DFT results

Within DFT-HSE06, orthorhombic Ti<sub>3</sub>NbC<sub>2</sub>Si<sub>2</sub> [Pmm2] is found to have a computed band gap of 0.00 eV.

PtNi5Sn2 [I4/mmm] was studied in DFT-r2SCAN (remark: doubtful), where its resistivity from phonons at 300 K (in the basal plane) equals 35.30 μΩ cm, its resistivity from phonons at 300 K (along c) equals 33.33 μΩ cm, its electron-phonon coupling constant λ equals 0.098 and its electrons' mean free path at 300 K equals 10.58 nm.

Within HSE06+D3(BJ), trigonal Sn<sub>2</sub>PtS<sub>5</sub>Se [P3m1] is found to have an electron effective mass of 0.46 m_e.

Within PET-OMat-S (machine-learned potential), chalcopyrite GaCuTe<sub>2</sub> [I-42d] (+3% strain applied along the [100] axis) (remark: without LO-TO splitting) is found to have a highest zone-center phonon of 193 cm-1.

cubic Ga<sub>2</sub>Gd<sub>6</sub>CO [Fm-3m] was studied in DFT-HSE06, where its density of states within about 0.4 eV of the Fermi level equals 0.256 states/eV per atom, its spin polarisation near the Fermi level equals 32.14 % and its largest spin moment on one atom equals 7.090 μB.

orthorhombic CuAsS [Pmn2<sub>1</sub>] (same cell size and shape as NiAsS) was studied in DFT-r2SCAN, where its density of states within about 0.2 eV of the Fermi level equals 0.363 states/eV per atom, its Drude plasma energy (mean over directions) equals 4.105 eV and its resistivity times mean free path, ρλ (mean over directions) equals 16.85 10⁻¹⁶ Ω m².

tetragonal NaRbTe [P4/nmm] was studied in PET-OMat-S (machine-learned potential), where its elastic constant C44 equals 7.61 GPa, its Poisson's ratio (Hill average) equals 0.269, its longitudinal speed of sound in a polycrystal equals 2.787 km/s, its transverse speed of sound in a polycrystal equals 1.567 km/s and its elastic Debye temperature equals 153.8 K.

Within OFR2, HfSe [P63/mmc] (remark: doubtful) is found to have a density of states within about 0.2 eV of the Fermi level of 0.328 states/eV per atom and a mean Fermi velocity of 4.381 10⁵ m/s.

tetragonal Cd<sub>2</sub>Rh [P4/mmm] was studied in HSE03, where its transverse speed of sound in a polycrystal equals 2.247 km/s and its elastic Debye temperature equals 271.0 K.

Within DFT-r2SCAN, PdRhIn2 [Fm-3m] is found to have a formation energy of -0.51 eV/atom.

orthorhombic ordered Ga<sub>0.2</sub>Al<sub>0.8</sub>As<sub>0.8</sub>Sb<sub>0.2</sub> [Imm2] was studied in DFT (LDA), where its volume equals 23.5 Å³/atom.

Within DFT-r2SCAN, tetragonal ZnAg<sub>2</sub>Sc<sub>3</sub> [P4/mmm] is found to have a density of states within about 0.2 eV of the Fermi level of 0.716 states/eV per atom, a shear modulus (Hill average) of 39.42 GPa, a Young's modulus (Hill average) of 102.7 GPa, an elastic constant C11 of 119.8 GPa, an elastic constant C12 of 68.02 GPa and an elastic constant C13 of 71.79 GPa.